Simulation summary

Q: What does r2SCAN give for orthorhombic CoNiGaHg in Pmmm, no. 47 (remark: doubtful: two programs disagree under PBEsol)?
A: The mixing enthalpy with respect to P4/mmm CoNiGa2 and P4/mmm CoNiHg2 is 155.9 meV/atom.